DFT results

[HISS] N-decorated O vacancy near the SiO₂/Si(001) interface in model 3, 1.8 Å into the a-SiO₂ from interface 1 (remark: one site in one model; includes a wider rearrangement of the stack; the defect moves or rebonds away from this site; its depth differs with its charge; the same calculation in HSE06 missed its lab check): +1/0 trap level above the silicon valence band edge = 0.62 eV
[HISS] O-vacancy defect near the interface between HfSiO₄ and Si(001), interface 1: HfSiO₄/top Si(001) face, depth into amorphous HfSiO₄: 4.0 Å, site coordination: 2 Hf + 1 Si (remark: one site in one model; the same calculation in HSE06 missed its lab check): +1/0 trap level above the silicon valence band edge = 1.19 eV
[DFT-HSE06] Si vacancy near the Si₃N₄/Si(001) interface, Δz = 3.8 Å into Si from interface 1, site with coordination 4 (all Si) (remark: one site in one model; a metastable level; includes a wider rearrangement of the stack; this method missed its lab check): +2/+1 trap level above the silicon valence band edge = 0.17 eV, (+2/+1) charge transition level below the CBM of Si = 0.95 eV, (+2/+1) charge transition level above the VBM of amorphous Si₃N₄ = 1.71 eV, Ec − E(+2/+1), amorphous Si₃N₄ = 2.74 eV